gas-phase dissociative electron attachment e⁻ + InMe(NEt2) → InMe⁻ + NEt2
functional: r²SCAN-D4//ωB97X-D3(BJ)
remark: not checked against measurements
thermodynamic threshold energy at 0 K: 0.75 eV